Calculated properties

Within PBEsol, Re substituting for Mo in MoSi2 [Pnma] (12.5% Re) is found to have a density of states within about 0.4 eV of the Fermi level of 0.127 states/eV per atom.
tetragonal Ti2FePdSb2 [I-42d] was studied in r²SCAN, where its calculated band gap equals 0.84 eV.